Calculated properties

[rev-vdW-DF2] hydroxylated α-cristobalite SiO₂(101) (single silanols, 4.9 OH/nm²), band of the antisymmetric C-H stretch of CH3 bonded to Al (4 modes per cell) at the reacting site after the step O-SiMe3* + AlMe3 → O-AlMe2* + SiMe4 (earlier: SiMe3(NMe2) binds at O-H and loses NMe2 as HNMe2), cell area 1.6 nm² (remark: the product may have lower forms): mean length of the stretching bonds = 1.105 Å
[rev-vdW-DF2] pristine (0001) face of beta-Si₃N₄, band of the C-C stretch of CH3 bonded to C (mixed with the rock of CH3 bonded to C; the highest in wavenumber of 3 such; 4 modes per cell) at the reacting site after the step Hf(NEtMe)4 → Hf(NEtMe)3* + NEtMe*, cell area 1.5 nm² (remark: the product may have lower forms): mean length of the stretching bonds = 1.531 Å
[r2SCAN+rVV10] hydroxylated m-HfO₂(1̄11) (2.3 terminal OH and 2.3 μ-OH per nm²), band of the Hf-O stretch of OH bonded to two Hf (mixed with the bend of OH bonded to two Hf; 2 modes per cell) at the reacting site after the step O-H* + TaCl5 → O-TaCl4* + HCl, cell area 1.3 nm² (remark: the product may have lower forms): mean length of the stretching bonds = 2.096 Å, Cartesian force constant between the bond's two atoms (along the bond) = 7.3 eV/Å²
[rev-vdW-DF2] amorphous Al2O3 with 7.2 OH per nm², band of the Al-O stretch of O bonded to two Al and Hf (one mode per cell) at the reacting site after the step O-H* + HfCl4 → O-HfCl3* + HCl, 1.1 nm² cell (remark: one small patch, and a learned potential made the glass; other bonds also changed, which the equation doesn't show; the product may have lower forms): mean length of the stretching bonds = 1.848 Å
[rev-vdW-DF2] amorphous InGaZnO₄ surface model (OH coverage = 6.9 nm⁻²), band of the Ga-O stretch of O bonded to Ga and Mo (mixed with the Mo-O stretch of O bonded to Ga and Mo; the higher in wavenumber of 2 such; one mode per cell) at the reacting site after the step O-H* + O-MoO2Cl* → (O)2MoO2* + HCl (earlier: MoO2Cl2 binds at O-H and loses Cl as HCl), cell area 1.2 nm² (remark: one small patch, and a learned potential made the glass; the product may have lower forms): mean length of the stretching bonds = 1.836 Å
[PBEsol] Si(100)-(2×1), with one H on each dimer atom, band of the symmetric C-H stretch of CH3 bonded to O (3 modes per cell) at the reacting site after the step Si-H* + Hf(OMe)4 → Si-Hf(OMe)3* + MeOH, 1.2 nm² cell (remark: the product may have lower forms): mean length of the stretching bonds = 1.106 Å